Simulation summary

With DFT (r2SCAN), we obtain for interstitial sodium diffusion in monoclinic HfO2 (P2_1/c) (path: the lowest for long-range travel within one plane, charge +1) (remark: a rival form or path lies close; not checked against measurements) a lowest principal component of the activation elastic dipole tensor, transition state minus the orientation average of the ground state (positive if the crystal expands) of -4.9 eV, a second-largest eigenvalue of the migration dipole tensor P_sad − ⟨Pgs⟩, ground state averaged over its orientations, positive sign for dilation of 8.4 eV and a maximum eigenvalue of the elastic dipole difference P_saddle − ⟨Pgs⟩, with ⟨ ⟩ the average over orientations (positive = expansive) of 13.4 eV.